First-principles data

| compound | space group | method | result | experiment |
|---|---|---|---|---|
| kesterite-type Cu₂ZnSiTe₄ | - | r2SCAN | volumetric mass density 5.71 g/cm^3; ΔE vs. competing phases 9 meV per atom; crystal binding energy relative to isolated atoms 3.11 eV per atom | Cu2ZnSiTe4 (stannite, I-42m): density 5.77 g/cm³ (300 K, X-ray) |
| Gd₃Mg₃In₂Pb | P6̄2m | r2SCAN+rVV10 | volumetric mass density 6.94 g/cm^3; ΔE vs. competing phases 44 meV per atom; crystal binding energy relative to isolated atoms 3.43 eV per atom; DOS at EF 0.36 per eV per atom | - |
| Cu₃GeSe₄ | I4̄2m | r2SCAN+rVV10 | volumetric mass density 5.79 g/cm^3; ΔE vs. competing phases -14 meV per atom; crystal binding energy relative to isolated atoms 3.71 eV per atom; DOS at EF 0.50 per eV per atom | - |
| La₃Ni₄P₄O₂ | I4/mmm | PBEsol | volumetric mass density 6.58 g/cm^3; ΔE vs. competing phases 10 meV per atom; DOS at EF 0.40 per eV per atom | - |
| RuIn₃₁Sb₃₂ | P4̄3m | r2SCAN+rVV10 | volumetric mass density 5.71 g/cm^3; ΔE vs. competing phases 37 meV per atom; crystal binding energy relative to isolated atoms 2.95 eV per atom; DOS at EF 0.06 per eV per atom | - |
| MnCo₅Al₄ | R3̄m | r2SCAN | volumetric mass density 6.68 g/cm^3; ΔE vs. competing phases 13 meV per atom; crystal binding energy relative to isolated atoms 4.57 eV per atom; DOS at EF 0.46 per eV per atom | - |
| LaSb₃O₉ | Cmcm | r2SCAN+rVV10 | volumetric mass density 6.29 g/cm^3; ΔE vs. competing phases -56 meV per atom; crystal binding energy relative to isolated atoms 4.98 eV per atom | - |
| Ta3Se2 | I4/mmm | rev-vdW-DF2 | volumetric mass density 11.99 g/cm^3; ΔE vs. competing phases 31 meV per atom; DOS at EF 0.42 per eV per atom | - |
| Pt₃Te₂ | P3̄m1 | r2SCAN | volumetric mass density 11.67 g/cm^3; ΔE vs. competing phases 98 meV per atom; crystal binding energy relative to isolated atoms 4.52 eV per atom; DOS at EF 0.46 per eV per atom | - |
| Co₃Sn₇ | Im3̄m | r2SCAN | volumetric mass density 8.68 g/cm^3; ΔE vs. competing phases 126 meV per atom; crystal binding energy relative to isolated atoms 3.54 eV per atom; DOS at EF 0.32 per eV per atom | - |
| Ti₂Ni | Fd3̄m | r2SCAN | volumetric mass density 5.78 g/cm^3; ΔE vs. competing phases -10 meV per atom; crystal binding energy relative to isolated atoms 4.95 eV per atom; DOS at EF 1.07 per eV per atom | - |
| Ra₂Mg(PO₄)₂ | P2₁/c | r2SCAN | volumetric mass density 5.54 g/cm^3; ΔE vs. competing phases -7 meV per atom; crystal binding energy relative to isolated atoms 5.63 eV per atom | - |
| TiHg | P4/mmm | revTPSS | volumetric mass density 11.35 g/cm^3; DOS at EF 0.78 per eV per atom | - |
| Ta₁₆SiC₈As₇ | P6̄m2 | r2SCAN | volumetric mass density 13.01 g/cm^3; ΔE vs. competing phases 13 meV per atom; crystal binding energy relative to isolated atoms 7.31 eV per atom; DOS at EF 0.30 per eV per atom | - |
| UNbC₂ | R3̄m | PBEsol | volumetric mass density 11.76 g/cm^3; ΔE vs. competing phases -71 meV per atom; DOS at EF 0.86 per eV per atom | - |
| delafossite AgInO2 | R-3m | r2SCAN | volumetric mass density 7.17 g/cm^3; ΔE vs. competing phases -31 meV per atom; crystal binding energy relative to isolated atoms 3.98 eV per atom | - |
| Y₂Ir₃Si₅ | Ibam | LDA | volumetric mass density 9.30 g/cm^3; ΔE vs. competing phases -40 meV per atom; DOS at EF 0.37 per eV per atom | - |
| La₃Cu₄ | Cmcm | r2SCAN | volumetric mass density 7.25 g/cm^3; ΔE vs. competing phases 38 meV per atom; crystal binding energy relative to isolated atoms 4.05 eV per atom; DOS at EF 0.82 per eV per atom | - |
| SiS2 | P21/c | r2SCAN+rVV10 | volumetric mass density 2.09 g/cm^3; ΔE vs. competing phases -457 meV per atom; crystal binding energy relative to isolated atoms 4.41 eV per atom | SiS2 (Ibam): cohesive energy 4.21 eV per atom (heats of formation); SiS2 (orthorhombic, Ibam): density 2.02 g/cm³ |
| BaAs2 | Pc | r2SCAN | volumetric mass density 5.27 g/cm^3; ΔE vs. competing phases -1 meV per atom; crystal binding energy relative to isolated atoms 3.56 eV per atom | - |
| CaTm₂S₄ | Pnma | r2SCAN | volumetric mass density 5.25 g/cm^3; ΔE vs. competing phases -12 meV per atom | density 5.25 g/cm³ (orthorhombic) |
| K₂TeO₃ | P3̄ | r2SCAN | volumetric mass density 3.49 g/cm^3; ΔE vs. competing phases -104 meV per atom; crystal binding energy relative to isolated atoms 3.72 eV per atom | - |
| Cs₂Te₂ | Pbam | r2SCAN | volumetric mass density 4.71 g/cm^3; ΔE vs. competing phases -33 meV per atom; crystal binding energy relative to isolated atoms 2.56 eV per atom | - |
| Nd₂ThSi₄ | Immm | r2SCAN | volumetric mass density 6.68 g/cm^3; ΔE vs. competing phases -8 meV per atom; DOS at EF 0.42 per eV per atom | - |